Q: What does r2SCAN give for the (100) surface of MgLaZn2In (space group I-4m2) (6.6 Å film)?
A: The surface energy is 1.12 J/m².